{"formula": "Li2CaGeO4", "sg": "I-42m", "case": "(100) facet, 7.7 Å film", "xc": "HSE06@PBE", "electron affinity [eV]": 3.23}
{"formula": "ZnAl2P2I2", "sg": "Fmm2", "xc": "HSE06", "calculated band gap [eV]": 1.42}
{"formula": "gray As", "xc": "PBE", "calculated gap between filled and empty levels [eV]": 0.000}
{"formula": "Si2SnC", "sg": "P31m", "xc": "PET-MAD-S 1.6 (machine-learned potential)", "volume [Å³ per atom]": 17.2}
{"formula": "TaV", "sg": "Cmmm", "case": "(100) surface, 6.4 Å film", "xc": "PBE", "surface energy [J/m²]": 2.58}
{"formula": "Co3PdSi4", "sg": "R3", "xc": "PBEsol", "volume [Å³ per atom]": 11.4}
{"formula": "TaNiAl2", "sg": "I-4m2", "xc": "EAM (force field)", "remark": "doubtful: it relaxed to a cell whose proportions differ from the given one's by over 8%", "volume [Å³ per atom]": 15.2}
{"formula": "Rh2O3(II)-type Al2O3", "experiment": "Al2O3 (phase not stated): band gap = 9.0 eV (bulk)", "xc": "optB88-vdW", "calculated band gap [eV]": 5.61}
{"formula": "TaNbAsP", "sg": "Imm2", "xc": "MACE-MPA-0 (machine-learned potential)", "volume [Å³ per atom]": 16.5}
{"formula": "InI", "sg": "Cmcm", "case": "sheet, 1 layer", "xc": "PBE0@PBE", "ionization potential [eV]": 5.62}
{"formula": "Au2AgSn", "sg": "Fm-3m", "xc": "PBEsol", "density of states within about 0.4 eV of the Fermi level [states/eV per atom]": 0.241}
{"formula": "Zn3GeO4", "sg": "R3m", "case": "(11-20) surface, 8.5 Å film", "xc": "PBE", "ionization potential [eV]": 5.52}
{"formula": "Al2GaP2As", "sg": "P3m1", "case": "(11-20) facet, 5.9 Å film", "xc": "LDA", "electron affinity [eV]": 5.14}
{"formula": "Ga3PAsSb", "sg": "P3m1", "case": "(11-20) facet, 6.2 Å film", "xc": "WC", "electron affinity [eV]": 4.72}
{"formula": "orthorhombic TiNiSi", "sg": "Pnma", "case": "Al incorporated on the Si sublattice (Al(Si)), 1 in 8", "xc": "MACE-MPA-0 (machine-learned potential)", "substitution energy [eV]": 1.36}
{"formula": "ZrSiSe", "sg": "P4/nmm", "xc": "PBEsol", "energy of formation [eV per atom]": -1.18}
{"formula": "Cu2SnBi", "sg": "P-6m2", "xc": "PBE", "lattice constant a [Å]": 4.323, "lattice constant c [Å]": 5.147}
{"formula": "ordered Si0.5Sn0.125Ge0.375", "sg": "P-43m", "xc": "PBE", "volume [Å³ per atom]": 23.4}
{"formula": "SnSi2", "sg": "P3m1", "case": "(11-20) facet, 8.3 Å film, hydrogen-capped", "xc": "PW91", "ionization potential [eV]": 4.73}
{"formula": "ordered CsI0.5Br0.5", "sg": "P4/mmm", "xc": "MACE-MPA-0 (machine-learned potential)", "energy of mixing from CsBr and CsI in the Pm-3m structure [meV/atom]": 14.85}
{"formula": "WSiC2", "sg": "P3m1", "xc": "r2SCAN", "remark": "doubtful: it includes the strain energy of another functional's geometry", "energy of formation [eV per atom]": 0.26}
{"formula": "2H-SiC", "sg": "P63mc", "case": "neutral C vacancy, 48-atom cell", "xc": "PBEsol", "mean outward shift of the defect site's first shell of neighbours [Å]": -0.036, "largest shift of a host atom [Å]": 0.065}
{"formula": "SnSiGe2", "sg": "P-4m2", "xc": "PBEsol", "density of states within about 0.4 eV of the Fermi level [states/eV per atom]": 0.060, "shear modulus (Hill average) [GPa]": 40.79, "Young's modulus (Hill average) [GPa]": 101.0, "energy of mixing from SiGe and SnGe in the F-43m structure [meV/atom]": 43.21}
{"formula": "AlCu", "sg": "R-3m", "case": "(10-10) facet, 4.8 Å film", "xc": "PBE", "surface energy [J/m²]": 0.99}